First-principles data

According to HSE06, YAuNiGe2 in I-4m2 has a calculated band gap of 0.00 eV.